[SOGGA11] rhombohedral VN2S6 (R3, no. 146), +0.75% biaxial strain in the (0001) plane: calculated bandgap energy = 0.00 eV
[HSE06 hybrid DFT] cubic ZrPdNiSn (F-43m, no. 216): calculated bandgap energy = 0.00 eV
[LAK] triclinic CuAg3Si2Se6 (P1, no. 1), at 1 GPa: calculated bandgap energy = 1.26 eV
[HISS] tetragonal LaIr2Al2B (P4/mmm, no. 123): calculated bandgap energy = 0.00 eV
[r2SCAN meta-GGA] orthorhombic Ti3TaO7 (C222_1, no. 20): calculated bandgap energy = 0.00 eV
[HSE06 hybrid DFT] orthorhombic MgZnSiO4 (Cmc2_1, no. 36): calculated bandgap energy = 5.09 eV
[DFT-LDA] ZrRuAl2 (F-43m): calculated bandgap energy = 0.31 eV
[PBEsol+DMFT] cubic ScAgNiSn (F-43m, no. 216): calculated bandgap energy = 0.00 eV
[B1WC] orthorhombic CaPbHf2O6 (Imm2, no. 44), +3% biaxial strain in the (100) plane, other dimensions held: calculated bandgap energy = 4.41 eV
[HSE06 hybrid DFT] tetragonal YTiPO (P4/nmm, no. 129), on the lattice of YRuPO: calculated bandgap energy = 0.00 eV
[SCAN+rVV10] triclinic Ba2Sr2Ti2Se5S3 (P1, no. 1): calculated bandgap energy = 2.34 eV
[HSE06 hybrid DFT] ZrTiPt2Si2 (P-4m2), -2.4% biaxial strain in the (100) plane, other dimensions held: calculated bandgap energy = 1.71 eV